Relaxed structures from a DFT study of interstitial C near the interface of nitrided SiO2 on the polar faces of 4H-SiC

They can include metastable forms and reference structures, such as a clean host or a free molecule. Learned potentials proposed many of the starting structures, and made any amorphous part.

A periodic cell (C167H6N26O124Si244), relaxed in HSE06:
567
Lattice="10.6704 11.089 0 -11.524 11.089 0 -0.4669 -0.38 26.8402" pbc="T T T"
C -3.53 11.783 0.567
C 7.565 11.784 0.564
C 3.289 7.289 0.713
C 0.208 7.938 0.697
C 1.607 13.143 0.725
C 2.863 18.377 0.707
C -0.223 19.028 0.694
C -0.969 2.933 0.83
C -4.759 6.514 0.768
C -9.501 13.139 0.755
C -1.394 14.023 0.818
C -5.181 17.608 0.778
C 1.216 5.052 0.892
N -2.722 8.782 0.914
N 8.375 8.782 0.917
N -5.69 9.563 0.897
N 5.407 9.564 0.898
N -0.551 10.965 0.922
N 10.545 10.964 0.927
C 0.789 16.144 0.885
N -1.849 5.819 1.036
N -8.647 10.245 0.97
N 2.452 10.245 0.967
N -6.518 12.462 0.953
N 4.583 12.462 0.951
N -4.427 14.693 0.994
N 6.67 14.694 0.998
N -7.33 15.367 1.008
N 3.769 15.37 0.998
N -2.276 16.909 1.035
Si -6.07 7.851 1.308
Si 5.028 7.853 1.31
Si -1.049 9.282 1.316
Si -3.992 10.002 1.28
Si 7.105 10.003 1.28
Si -1.791 12.218 1.331
Si 9.303 12.217 1.335
Si 1.565 19.634 1.349
Si -1.477 20.371 1.319
Si 2.947 5.513 1.449
Si -3.05 7.072 1.426
Si 1.993 8.546 1.355
Si -6.958 10.755 1.389
Si 4.141 10.755 1.388
Si -9.948 11.405 1.393
Si 1.153 11.409 1.379
Si -4.841 12.987 1.371
Si 6.257 12.988 1.372
Si -7.765 13.673 1.392
Si 3.335 13.674 1.383
Si 0.341 14.416 1.44
Si 2.52 16.603 1.445
Si -3.475 18.163 1.433
Si 0.763 3.327 1.456
Si -2.322 4.133 1.459
Si -0.161 6.245 1.489
Si -2.747 15.221 1.453
Si -5.68 15.864 1.457
Si 5.416 15.864 1.457
Si -0.587 17.334 1.486
C -6.104 7.771 3.218
C 4.993 7.772 3.219
C 1.991 8.496 3.248
C -0.971 9.236 3.226
C -3.968 10.027 3.204
C 7.13 10.027 3.205
C -1.839 12.219 3.231
C 9.257 12.219 3.235
C 1.565 19.582 3.245
C -1.397 20.324 3.228
C 0.745 3.331 3.317
C -2.266 4.085 3.322
C 2.882 5.563 3.314
C -0.12 6.285 3.337
C -3.12 7.055 3.298
C -6.956 10.731 3.271
C 4.142 10.732 3.27
C -9.946 11.462 3.276
C 1.152 11.466 3.266
C -4.813 12.942 3.259
C 6.285 12.943 3.26
C -7.811 13.677 3.282
C 3.287 13.678 3.276
C 0.321 14.419 3.306
C -2.692 15.174 3.317
C -5.666 15.916 3.32
C 5.429 15.916 3.32
C 2.456 16.651 3.311
C -0.546 17.374 3.335
C -3.543 18.144 3.302
Si 0.299 1.601 3.903
Si 2.454 3.828 3.929
Si -0.551 4.559 3.94
Si -3.541 5.327 3.938
Si 4.583 6.062 3.92
Si 1.59 6.786 3.923
Si -1.409 7.537 3.92
Si -4.399 8.296 3.876
Si 6.699 8.297 3.876
Si -7.389 9.003 3.879
Si 3.708 9.004 3.879
Si 0.721 9.738 3.887
Si -2.259 10.484 3.859
Si 8.838 10.483 3.861
Si -5.248 11.227 3.893
Si 5.85 11.228 3.894
Si -8.237 11.956 3.91
Si 2.86 11.957 3.906
Si -0.126 12.692 3.897
Si -3.116 13.439 3.903
Si 7.98 13.439 3.906
Si -6.096 14.177 3.912
Si 5 14.177 3.911
Si 2.027 14.916 3.925
Si -0.975 15.647 3.934
Si -3.966 16.416 3.936
Si 4.156 17.151 3.92
Si 1.164 17.873 3.921
Si -1.833 18.625 3.921
Si 0.295 20.823 3.89
C 0.299 1.606 5.791
C 2.447 3.834 5.809
C -0.549 4.569 5.815
C -3.541 5.325 5.815
C 4.58 6.063 5.803
C 1.586 6.791 5.809
C -1.411 7.537 5.803
C -4.404 8.282 5.781
C 6.694 8.283 5.78
C -7.388 9.002 5.784
C 3.709 9.004 5.783
C 0.726 9.736 5.782
C -2.262 10.479 5.763
C 8.836 10.478 5.764
C -5.249 11.226 5.791
C 5.849 11.227 5.792
C -8.234 11.961 5.8
C 2.863 11.963 5.797
C -0.127 12.696 5.787
C -3.112 13.439 5.792
C 7.985 13.439 5.796
C -6.091 14.182 5.798
C 5.005 14.182 5.798
C 2.021 14.923 5.806
C -0.974 15.657 5.81
C -3.966 16.413 5.813
C 4.153 17.152 5.804
C 1.161 17.879 5.808
C -1.835 18.626 5.804
C 0.3 20.823 5.784
Si 0.735 3.334 6.415
Si -2.265 4.084 6.413
Si 2.876 5.564 6.42
Si -0.129 6.305 6.416
Si -3.119 7.05 6.425
Si -6.103 7.784 6.424
Si 4.994 7.785 6.422
Si 2.006 8.514 6.427
Si -0.98 9.258 6.417
Si -3.969 9.998 6.412
Si 7.129 9.999 6.411
Si -6.956 10.727 6.418
Si 4.14 10.729 6.417
Si -9.943 11.457 6.405
Si 1.154 11.459 6.403
Si -1.834 12.198 6.397
Si 9.263 12.197 6.401
Si -4.817 12.947 6.42
Si 6.28 12.948 6.423
Si -7.796 13.688 6.416
Si 3.301 13.689 6.416
Si 0.31 14.423 6.413
Si -2.69 15.172 6.41
Si -5.672 15.912 6.425
Si 5.425 15.912 6.428
Si 2.45 16.652 6.421
Si -0.554 17.392 6.415
Si -3.545 18.139 6.422
Si 1.581 19.601 6.429
Si -1.406 20.346 6.418
C -1.408 1.105 8.277
C 0.736 3.338 8.294
C -2.271 4.091 8.283
C -5.25 4.823 8.315
C 2.878 5.565 8.295
C -0.134 6.311 8.29
C -3.117 7.047 8.316
C -6.105 7.779 8.314
C 4.992 7.781 8.31
C -9.091 8.512 8.325
C 2.004 8.514 8.323
C -0.979 9.262 8.309
C -3.971 9.995 8.304
C 7.127 9.997 8.303
C -6.958 10.727 8.313
C 4.139 10.73 8.312
C -9.94 11.454 8.283
C 1.157 11.455 8.281
C -1.834 12.193 8.274
C -4.817 12.951 8.307
C 6.279 12.953 8.31
C -7.79 13.693 8.291
C 3.307 13.694 8.293
C 0.31 14.427 8.293
C -2.696 15.179 8.279
C -5.676 15.912 8.31
C 2.452 16.653 8.298
C -0.559 17.399 8.29
C -3.542 18.136 8.312
C -1.405 20.351 8.309
Si -1.005 2.839 8.865
Si -3.966 3.595 8.937
Si 1.163 5.098 8.887
Si -1.829 5.806 8.934
Si -4.825 6.548 8.946
Si -2.685 8.774 8.941
Si -5.677 9.496 8.948
Si 5.42 9.499 8.943
Si -11.64 10.985 8.936
Si -0.543 10.985 8.935
Si -3.536 11.718 8.932
Si 7.56 11.72 8.934
Si -6.526 12.456 8.937
Si 4.57 12.457 8.939
Si -9.489 13.168 8.885
Si 1.609 13.168 8.887
Si -1.431 13.927 8.863
Si -4.392 14.683 8.93
Si -7.38 15.418 8.944
Si 0.737 16.187 8.89
Si -2.256 16.895 8.93
Si -5.251 17.639 8.938
Si -3.111 19.864 8.938
Si -7.809 7.28 8.958
Si 3.287 7.282 8.954
Si 0.291 8.024 8.952
Si -8.667 10.236 8.956
Si 2.43 10.237 8.954
Si 3.717 15.418 8.95
Si -0.135 19.112 8.953
C -1.013 2.838 10.712
C 1.165 5.112 10.746
C -9.479 13.158 10.743
C 1.62 13.159 10.746
C -1.438 13.926 10.71
C 0.739 16.201 10.749
C -3.959 3.601 10.83
C -1.825 5.804 10.834
C -4.822 6.548 10.84
C -2.683 8.783 10.833
C -5.683 9.486 10.847
C 5.414 9.491 10.839
C -11.632 10.995 10.839
C -0.535 10.995 10.838
C -3.534 11.724 10.826
C 7.562 11.727 10.829
C -6.531 12.457 10.829
C 4.566 12.459 10.832
C -4.384 14.688 10.82
C -7.377 15.421 10.847
C -2.252 16.893 10.83
C -5.248 17.64 10.829
C -3.109 19.873 10.83
C -7.818 7.273 10.863
C 3.279 7.275 10.856
C 0.278 8.021 10.859
C -8.674 10.232 10.865
C 2.423 10.233 10.863
C 3.72 15.421 10.857
C -0.148 19.109 10.859
Si 0.732 3.338 11.136
Si 0.306 14.426 11.138
Si -1.388 1.148 11.434
Si -2.231 4.067 11.435
Si -3.107 7.051 11.434
Si 7.119 10.005 11.449
Si -1.815 12.236 11.432
Si -4.822 12.964 11.429
Si 6.273 12.966 11.438
Si -2.658 15.155 11.429
Si -3.534 18.142 11.428
Si -5.232 4.825 11.478
Si 2.843 5.545 11.48
Si -0.12 6.28 11.486
Si -6.112 7.754 11.493
Si 4.986 7.76 11.478
Si -9.114 8.498 11.485
Si 1.983 8.499 11.482
Si -0.98 9.285 11.474
Si -3.978 10.003 11.452
Si -6.957 10.73 11.459
Si 4.139 10.731 11.457
Si -9.934 11.488 11.5
Si 1.163 11.488 11.5
Si -7.82 13.693 11.45
Si 3.277 13.693 11.46
Si -5.657 15.916 11.459
Si 2.417 16.633 11.489
Si -0.549 17.368 11.486
Si -1.407 20.373 11.473
C 0.734 3.334 12.859
C 0.306 14.422 12.861
C -1.37 1.177 13.331
C -3.099 7.064 13.297
C -3.989 10.015 13.338
C 7.108 10.017 13.333
C -6.961 10.718 13.35
C 4.135 10.719 13.346
C -1.798 12.265 13.33
C -4.838 12.978 13.295
C 6.256 12.98 13.306
C -2.621 15.143 13.345
C -3.526 18.155 13.29
C -2.193 4.054 13.352
C -5.192 4.836 13.392
C 2.825 5.509 13.415
C -0.127 6.257 13.438
C -6.131 7.725 13.414
C 4.968 7.736 13.391
C -9.133 8.488 13.368
C 1.965 8.49 13.366
C -0.988 9.319 13.383
C -7.836 13.708 13.353
C 3.26 13.707 13.367
C -5.616 15.93 13.362
C 2.395 16.595 13.426
C -0.558 17.345 13.438
C -1.415 20.406 13.382
C -9.932 11.512 13.488
C 1.163 11.511 13.487
Si 0.359 1.847 13.884
Si -2.691 2.363 13.92
Si 2.212 3.743 13.87
Si -0.372 4.387 13.889
Si -3.431 5.336 13.918
Si -7.417 8.988 13.924
Si 3.681 8.99 13.919
Si -2.298 10.562 13.944
Si 8.801 10.561 13.938
Si -5.269 11.259 13.939
Si 5.826 11.257 13.939
Si -0.07 12.934 13.885
Si -3.118 13.453 13.916
Si 1.782 14.829 13.878
Si -0.802 15.475 13.888
Si -3.861 16.426 13.905
Si 4.558 5.981 14.01
Si -1.42 7.588 13.951
Si -4.399 8.269 13.965
Si 6.697 8.271 13.956
Si -8.189 11.988 13.994
Si 2.906 11.984 13.999
Si -6.099 14.228 13.954
Si 4.993 14.222 13.988
Si -1.85 18.677 13.953
Si -6.547 5.965 14.054
Si 1.568 6.739 14.078
Si -10.382 9.748 14.062
Si 0.715 9.749 14.062
Si 1.136 17.825 14.079
C 0.738 3.306 15.171
C 0.304 14.393 15.174
H -4.384 8.265 15.445
H 6.703 8.263 15.435
O -3.133 5.458 15.53
O -7.62 8.946 15.546
O 3.483 8.947 15.541
O -3.571 16.543 15.518
O -2.709 2.194 15.559
O 4.587 5.737 15.647
O 8.546 10.744 15.572
O -2.555 10.753 15.578
O -7.879 12.088 15.617
O 3.212 12.066 15.621
O -3.133 13.292 15.555
N -1.591 7.782 15.663
N -5.225 11.524 15.682
N 5.87 11.509 15.681
N -6.13 14.222 15.705
N 4.946 14.199 15.75
O 4.119 16.765 15.694
N -2.028 18.87 15.667
N 0.732 9.435 15.807
N 0.302 20.519 15.806
N 1.636 6.806 15.857
N 1.197 17.889 15.858
Si 7.491 11.848 16.183
Si -3.605 11.863 16.189
H 0.724 3.28 16.258
Si -8.976 8.442 16.279
Si 2.128 8.45 16.282
Si -6.46 12.596 16.262
Si 4.627 12.561 16.285
H 0.287 14.365 16.262
Si -2.099 6.324 16.423
Si -2.545 17.408 16.421
O -0.727 5.452 16.687
Si -0.62 8.78 16.691
Si -6.535 15.617 16.659
Si 4.586 15.589 16.734
O -1.171 16.54 16.692
Si -1.05 19.869 16.69
Si 0.617 6.266 17.173
Si 0.175 17.353 17.173
O -7.751 15.055 17.615
O -4.975 5.188 17.709
O -2.862 6.766 17.745
O 0.033 7.691 17.714
O -5.455 16.228 17.714
O -3.333 17.828 17.735
O -0.407 18.778 17.716
O -8.524 8.442 17.807
O 2.576 8.47 17.811
O -1.334 9.693 17.821
O -3.624 11.986 17.77
O 7.485 11.955 17.762
O 3.502 15.021 17.842
O -1.735 20.797 17.823
O 4.471 12.607 17.901
O -6.629 12.692 17.88
Si -4.209 6.353 18.52
Si -4.669 17.39 18.521
O 1.159 5.662 18.599
Si -7.592 13.791 18.626
O 0.722 16.755 18.602
O 5.962 7.638 18.707
O -5.113 7.687 18.691
O 0.291 0.668 18.833
O -0.124 11.73 18.803
Si 3.573 13.675 18.755
O -8.999 13.093 18.993
O 2.091 13.079 18.977
Si -1.077 10.477 19.205
Si -1.5 21.572 19.216
Si -8.629 8.862 19.344
O 6.044 10.31 19.298
O -5.052 10.352 19.321
Si -3.895 11.493 19.275
Si 7.196 11.454 19.26
Si 2.474 8.859 19.358
O -9.017 10.432 19.375
O 2.089 10.428 19.424
Si -9.795 11.834 19.577
Si 1.296 11.831 19.578
Si -5.553 8.848 19.731
Si 5.543 8.815 19.735
O 8.582 10.84 19.772
O -2.504 10.882 19.775
O -3.645 5.812 19.927
O -4.071 16.825 19.905
Si 0.694 6.373 20.023
O -7.144 8.784 19.959
O 3.955 8.766 19.976
Si 0.254 17.474 20.022
O -0.943 6.197 20.118
O 1.436 7.836 20.078
O 6.978 12.793 20.134
O -1.382 17.304 20.124
O 1.007 18.933 20.078
O -4.119 12.834 20.161
O 4.199 13.875 20.222
C -6.964 14.441 20.301
O -0.375 9.81 20.543
O -7.093 15.644 20.469
O -0.793 20.925 20.564
Si -2.28 5.493 20.737
Si -2.709 16.577 20.741
O -2.172 3.863 20.822
O -2.542 14.952 20.855
O -4.89 8.46 21.142
O 6.231 8.454 21.141
O -10.092 11.967 21.175
O 0.944 11.967 21.168
Si -3.18 2.691 21.321
O 1.198 5.667 21.395
Si -3.514 13.758 21.369
O 0.765 16.766 21.392
Si 4.708 13.696 21.741
Si -10.881 10.695 21.836
Si 0.224 10.651 21.82
Si -6.278 13.706 21.927
O 6.127 14.467 21.881
O -4.825 14.415 22.067
O -2.511 6.07 22.219
O -3.482 10.397 22.17
O 7.63 10.41 22.159
O -6.021 12.119 22.183
O 5.023 12.162 22.172
O -2.979 17.179 22.207
O -2.455 1.832 22.49
Si -4.479 9.183 22.507
Si 6.628 9.201 22.498
O -2.734 12.862 22.464
O -0.562 0.072 22.776
O -9.834 9.931 22.809
O 1.322 9.918 22.761
O -0.969 11.01 22.822
O 3.574 14.205 22.755
Si 1.341 5.753 22.995
Si -2.512 11.357 23.018
Si 8.55 11.421 23.003
O -7.354 14.105 23.041
Si 0.868 16.867 22.997
O -5.754 9.776 23.291
O 5.348 9.814 23.258
O -3.732 8.121 23.416
O 7.36 8.145 23.429
O 1.935 4.337 23.469
Si -3.344 6.571 23.486
O 2.366 6.904 23.471
Si 4.877 11.323 23.547
O 1.425 15.457 23.519
Si -3.798 17.677 23.484
O 1.906 18.009 23.462
Si -6.216 11.291 23.565
O -4.681 5.685 23.695
O -5.148 16.807 23.697
O -0.039 6.052 23.774
O -0.519 17.186 23.751
O -7.78 11.292 23.88
O 3.321 11.302 23.892
Si 2.768 14.75 24.032
Si 3.228 3.677 24.145
Si 2.048 10.363 24.146
Si -9.053 10.363 24.168
O -2.893 11.078 24.582
O 8.2 11.104 24.569
O -6.512 7.307 24.678
O 4.59 7.361 24.734
Si -5.798 5.86 24.838
O -2.422 6.522 24.791
Si -8.105 7.522 24.799
Si 2.989 7.532 24.812
O -5.37 11.923 24.812
O 5.727 11.95 24.794
O 3.777 15.767 24.78
O -2.882 17.605 24.792
O 4.17 4.757 24.886
Si 5.298 5.908 24.871
O -8.535 9.053 24.934
O 2.542 9.058 24.93
Si -0.945 6.028 25.112
O -9.99 11.241 25.139
O 1.089 11.233 25.103
O 2.221 13.634 25.068
Si -1.399 17.127 25.107
O -0.055 2.15 25.246
O -0.472 13.252 25.229
O -8.899 13.678 25.173
O -2.82 2.357 25.375
O -3.238 13.431 25.36
O -1.116 4.458 25.505
Si -3.905 11.932 25.532
Si 7.185 11.946 25.527
O -1.548 15.551 25.491
Si 1.42 1.656 25.726
Si 1.007 12.743 25.684
Si -1.785 13.991 25.841
Si -1.362 2.902 25.856
O -0.292 7.13 26.146
O 2.122 17.804 26.142
O -0.731 18.221 26.141
O -4.989 5.879 26.228
O 2.528 6.731 26.152
O -5.38 17 26.239
H 0.788 4.673 26.644
H 0.362 15.772 26.636
